When Si substituting for Ni at the metastable form of the coincidence interface of Si-terminated NiSi2(111) with O-terminated α-quartz SiO2(0001) (Γ = 1/0.88 nm⁻² (antisite atoms), 7:4 surface-cell registry, azimuthal rotation 19.1°, SiO2 strained 2.4% and 2.4%) is calculated with r2SCAN (remark: this method missed its lab check; an idealized interface, with no sites tried inside the SiO2; the partner has distorted; the clean interface may be only metastable; the fracture surfaces are metastable; the conductor would break within itself first; the bare oxygen-rich face may have a lower form), the ΔW_sep per antisite (Rice–Wang), antisite on the NiSi2 fracture surface, negative if embrittling is -0.96 eV and the change in the work of separation per unit area for an antisite atom on the NiSi2 fracture surface is -0.17 J m-2. We ran a collision-limit estimate on ωB97M-V//PBE0-D3(BJ) on the gas-phase reaction RuF → Ru + F (remark: not checked against measurements; unsure, as CCSD(T) disagrees; spin-orbit coupling is treated only roughly) and found that its log₁₀ of the upper-bound high-pressure-limit rate coefficient in s⁻¹ at 200 °C is -31.8, its log₁₀ of the upper-bound high-pressure-limit rate coefficient in s⁻¹ at 300 °C is -23.5 and its log₁₀ of the upper-bound high-pressure-limit rate coefficient in s⁻¹ at 400 °C is -17.7. When the gas-phase dissociative electron attachment e⁻ + SeCl(NMe2) → Se(NMe2)⁻ + Cl is calculated with r2SCAN-D4//ωB97X-D3(BJ) (remark: not checked against measurements), the thermodynamic energy threshold E_thr at 0 K is 1.25 eV. We ran r2SCAN+rVV10 on a (100)-cut slab of θ-Al2O3 (C2/m) with 6 cationic layers and vacuum on both sides (3 H2O adsorbed per side per 33 Å², (2×1) surface unit cell, indices of the 11.8 × 2.9 × 5.6 Å bulk cell) (remark: not checked against measurements) and found that its CN_eff (cation layer 1 from the surface, two-face average) is 4.8, its CN_eff (cation layer 2 from the surface, two-face average) is 4.9 and its CN_eff (cation layer 3 from the surface, two-face average) is 4.9.